Task: estimate the r²SCAN result for TiAl₇ (Fm3̄m).
Answer: volume 16 Å³/atom